First-principles data

compound	space group	method	result	experimental value
LuZrGe4	Amm2	r2SCAN meta-GGA	calculated electronic band gap 0.00 eV	-
Na2Si2O5	P21/c	r2SCAN meta-GGA	effective electron mass in the b direction 0.50 m_0; me* perpendicular to that axis 0.52 m_0	-
Co3B	Cmcm	r2SCAN meta-GGA	magnetisation μ0M 1.36 T; spin polarization ratio at the Fermi level -60 %	Co3B (Fe3C type, Pnma): saturation moment per atom = 0.833 μB
Ag3O2(CO3)2	P2_1/c	r2SCAN meta-GGA	modulus of rigidity 17.0 GPa; Young's modulus of elasticity 45.1 GPa; Poisson's ratio 0.33; D_calc 4.57 g/cm^3; modulus of hydrostatic compression 39.4 GPa; Ranganathan–Ostoja-Starzewski anisotropy index 2.0	-
Ti2PdAl	P4/mmm	r2SCAN meta-GGA	bulk elastic modulus 138 GPa	-
Sr2Au2Ga	C2/m	r2SCAN meta-GGA	unscreened Drude plasma frequency ħω_p 2.97 eV; minimum principal-axis bare plasma energy ħω_p,min 2.26 eV; lowest plasmon frequency 8.56 eV; plasmonic FOM (−Re ε/Im ε) at 633 nm 0.40; opaque-surface solar absorptance α_sol 41 %; visible light transmission (VLT) through a 10 nm film 37 %	-
RbTl2NpCl6	R3	r2SCAN+rVV10	magnetisation μ0M 0.14 T	-
Hf2SnC	R3m	r2SCAN meta-GGA	ħω_p 5.29 eV; root mean square (RMS) electron velocity on the Fermi surface 7.56 ×10⁵ m/s; bulk resistivity × electron mean free path 14.5 ×10⁻¹⁶ Ω m²; minimum plasma frequency 3.16 eV; maximum plasma energy ħω_p 6.08 eV; ρλ along the most favorable axis 11.2 ×10⁻¹⁶ Ω m²	-
ZnGa5Al	P4/mmm	r2SCAN meta-GGA	Zn 3d electron count per atom (filled states) 9.9; EF-referenced center of mass of the occupied Zn 3d partial DOS -7.83 eV; Ga 4s electron count per atom (filled states) 1.2; EF-referenced center of mass of the occupied Ga 4s partial DOS -5.67 eV; Ga 4p electron count per atom (filled states) 2.1; EF-referenced center of mass of the occupied Ga 4p partial DOS -4.21 eV	-
MgZnMoO4	Imma	r2SCAN+U	total magnetic moment per atom 0.00 μB/atom	-
Y2PdPt3Al2	P3m1	r2SCAN meta-GGA	Fermi-level density of states g(EF) in the presence of SOC 0.50 per eV per atom	-
C10H15NO2S	P2_1	r2SCAN + SOC	SOC-induced valence-band spin splitting 0.00 meV; magnitude of the conduction-band spin splitting 0.00 meV	-
C28H22CuF12N8OP2	C2	r2SCAN+rVV10	absolute difference between majority- and minority-spin VBM energies 0.70 eV; CBM offset between the two spin channels 0.41 eV	-
Ag6InO8Cl	Fm-3m	HSE06 hybrid DFT	calculated electronic band gap 0.00 eV	-
C17H12BrF5N2	P1	r2SCAN+rVV10	conduction-band density-of-states effective mass 7.2 m_0; Nc at 300 K 4.9e+20 cm⁻³; ΔE to next CB 0.02 eV; valence-band hole effective mass 15 m_0; effective hole mass for density of states calculations 11 m_0; valence band effective density of states Nv at 300 K 9.1e+20 cm⁻³	-
CuBS2	P2_1	r2SCAN meta-GGA	Pugh ratio (K/G) 2.14; speed of longitudinal sound waves 5.38 km s⁻¹; S-wave velocity VS 2.88 km s⁻¹; Debye sound velocity vD 3.22 km s⁻¹; θ_Debye 382 K; κph,min 0.99 W m⁻¹ K⁻¹	-
ScZr2Cu	Immm	r2SCAN meta-GGA	magnitude of CQ(Zr) 41.5 MHz; Zr NQR frequency ν_NQR (highest line) 12.4 MHz; main component Vzz of the EFG tensor at Cu -0.26 ×10²¹ V/m²; EFG asymmetry parameter η at the Cu site 0.64; magnitude of CQ(Cu) 1.37 MHz; Cu NQR frequency ν_NQR (highest line) 0.730 MHz	-
RaPb2Se3	Immm	HSE06 hybrid DFT	calculated electronic band gap 1.95 eV	-
V3MnRu2	P4/mmm	r2SCAN meta-GGA	ħω_p 4.91 eV; root mean square (RMS) electron velocity on the Fermi surface 3.79 ×10⁵ m/s; bulk resistivity × electron mean free path 8.37 ×10⁻¹⁶ Ω m²; minimum plasma frequency 4.10 eV; maximum plasma energy ħω_p 5.27 eV; ρλ along the most favorable axis 7.21 ×10⁻¹⁶ Ω m²	-
B2 UBi	-	r2SCAN+rVV10	density of electronic states at εF 0.40 per eV per atom	-
CoPd2	Immm	r2SCAN meta-GGA	ρλ figure of merit along the worst transport axis 11.6 ×10⁻¹⁶ Ω m²; transport spin polarisation 25 %	-
YMgGe	Pnma	r2SCAN meta-GGA	site-projected magnetic moment of Y 0.21 μ_B; site-projected magnetic moment of Mg 0.03 μ_B; site-projected magnetic moment of Ge -0.04 μ_B	-
Tl2Hg2ZrI6	C2/m	r2SCAN+rVV10	shortest Zr–I bond length 2.87 angstrom; shortest Tl–I bond length 3.38 angstrom; shortest Hg–I bond length 3.63 angstrom	-
C3H12BiCl3N6S3	Cc	r2SCAN+rVV10	main component Vzz of the EFG tensor at Bi -4.02 ×10²¹ V/m²; EFG asymmetry parameter η at the Bi site 0.62; magnitude of CQ(Bi) 41.1 MHz; Bi NQR frequency ν_NQR (highest line) 6.62 MHz	-